{"compound": "the product complex of the gas-phase ligand exchange Ti(CH3)Cl3 + Al(N(CH3)2)3 → Ti(N(CH3)2)(CH3)Cl2 + Al(N(CH3)2)2Cl", "system": "singlet", "method": "ωB97X-D3(BJ)", "Al–Cl distance (bond formed in the reaction) [Å]": 2.14, "Al–Cl Mayer BO (bond made in the reaction)": 1.12}
{"compound": "the transition state of the gas-phase ligand exchange NiCl2 + Al(C2H5)3 → Ni(C2H5)Cl + Al(C2H5)2Cl", "system": "singlet path, step 2 of 2", "method": "ωB97X-D3(BJ)", "Al–Cl distance (bond formed in the reaction) [Å]": 2.26, "Al–Cl Mayer BO (bond made in the reaction)": 0.67}
{"compound": "entrance-channel complex of the gas-phase VOCl3 + AlI3 → VOCl2I + AlClI2 exchange reaction", "system": "singlet", "method": "ωB97X-D3(BJ)", "Al–Cl distance (bond formed in the reaction) [Å]": 3.97, "Al–Cl Mayer BO (bond made in the reaction)": 0.00}
{"compound": "gaseous AlCl2(iPr-amd)⁺", "system": "doublet, cation of: dichloro(N,N'-diisopropylacetamidinato)aluminium", "method": "ωB97X-D3(BJ)", "Al–Cl distance (center to ligand) [Å]": 2.065, "Al–N distance (center to ligand) [Å]": 1.972, "angle Cl-Al-Cl [degrees]": 126, "smallest angle between Al–Cl and Al–N bonds at the same Al atom [degrees]": 111, "max. bond angle Cl-Al-N [degrees]": 113, "angle N-Al-N [degrees]": 66}